First-principles data

According to r2SCAN-L, ordered ScSbSe₀.₇₅S₀.₂₅ [I4mm] (remark: doubtful: it includes the strain energy of another functional's geometry) has an energy of mixing from ScSbS and ScSbSe in the P4/nmm structure of 5.292 meV/atom.